{"compound": "SrPtZnAl2", "space_group": "No. 107", "method": "HSE", "lowest Γ-point phonon frequency excluding acoustic modes (imaginary reported as negative) [cm-1]": 87.40}
{"compound": "SrCd2PtPb", "space_group": "I4mm", "method": "MACE-MPA-0 (machine-learned potential)", "volume per atom [Å³/atom]": 27}